Simulation summary

With DFT-PBEsol, we obtain for Ba₂C₂Te (C2/m) a lowest Γ-point phonon frequency excluding acoustic modes (imaginary reported as negative) of 63.36 1/cm. With DFT-PBEsol, we obtain for Cs₂MgH₄ (I4/mmm) (-1.2% biaxial strain parallel to (100)) a lowest Γ-point phonon frequency excluding acoustic modes (imaginary reported as negative) of 63.35 1/cm, a relative permittivity ε_r (electronic contribution, averaged over directions) of 3.900 and a static refractive index n(0) averaged over directions of 1.975.